HISS gives the (11-20) surface plane of MgO (magnesium oxide) (P6_3mc) (4.9-Å-thick slab) a calculated band gap of 4.96 eV. In experiments on bulk MgO (Fm-3m), the band gap is 7.7 eV (direct, optical).
DFT-HSE06 predicts that Cs2PtTe2 (C2/m) has a calculated band gap of 1.80 eV.
HISS+SOC predicts that Na2Li2PbSb2 (R-3m) has a calculated band gap of 0.71 eV.
GW (G0W0@PBE) gives GeO8ScSiTa (I-4m2) a calculated band gap of 5.68 eV.
DFT-HSE06 gives a (110) film of Hf2Au3 (about 7 Å thick, with Ag for the outermost Au) a calculated band gap of 0.00 eV.
DFT-HSE06 gives ordered GaP0.5Sb0.5 (C2/m) a calculated band gap of 0.00 eV.
vdW-DF gives AsBiCdO5 (P-1) a calculated band gap of 3.24 eV.
DFT-HSE06 gives AgAu3K4S8Zr2 (C2) a calculated band gap of 2.18 eV.